First-principles data

Q: What does RPBE give for the Ti atom at a Σ9 [1-10] asymmetric tilt boundary with (111)/(-1-15) boundary planes in fcc Cu (Γ = 1/1.00 atoms/nm²) (remark: only its sign in r2SCAN was checked against measurements)?
A: The effect of solute on work of separation, per solute atom, Rice-Wang (positive = cohesion-enhancing, negative = embrittling), without solute rearrangement to other surface sites is 0.64 eV.

Task: estimate the DFT-PBEsol result for Sn at the Mo(110)/TiN(001) coincidence interface (1 solute per 0.84 nm², 12:10 surface unit cell match, twist angle 26.2°, TiN strain -1.9% and -4.1%) (remark: the same calculation in r2SCAN missed its lab check; an idealized interface, with no sites tried inside the TiN; the fracture surfaces are metastable).
Answer: Rice-Wang strengthening energy per solute atom (positive = strengthening, negative = embrittling), solute remaining on the TiN surface 0.92 eV